First-principles data

| compound | symmetry | method | result |
|---|---|---|---|
| monoclinic AgCsNbRbS4 | C2/c, #15 | HSE06 hybrid DFT | calculated direct band gap 3.23 eV |
| orthorhombic Tl2MgS2 (thallium magnesium sulfide) | Ibam, #72 | HSE06 hybrid DFT | calculated direct band gap 2.08 eV |
| tetragonal MnBe2P2 (manganese beryllium phosphide) | P4_2/nmc, #137 | HSE06 hybrid DFT | calculated direct band gap 1.49 eV |
| Ca3Ga3Ge2NbO14 | P321 | HSE06 hybrid DFT | calculated direct band gap 5.29 eV; calculated band gap with SOC 5.20 eV; density 4.50 g/cm³; formation energy ΔE_cp relative to the most competing phases 20 meV atom⁻¹ |